DFT results

formula  theory  remark  result
TaC on 3C-SiC(001)  r2SCAN with HSE06 band edges  this method failed its lab check  Schottky barrier Φ_n 0.45 eV; Schottky barrier Φ_p 1.77 eV
ScPd on InAlAs2(110)  r2SCAN with HSE06 band edges  this method failed its lab check  Schottky barrier Φ_n 0.29 eV; Schottky barrier Φ_p 1.07 eV
MoNi4 in contact with O-terminated diamond (001)  r2SCAN with HSE06 band edges  this method failed its lab check  Schottky barrier Φ_n 3.55 eV; Schottky barrier Φ_p 1.75 eV
TiAl (101) coating on LaAlO3 (10−10)  r2SCAN+rVV10 with HSE06 band edges  -  Schottky barrier Φ_n 1.31 eV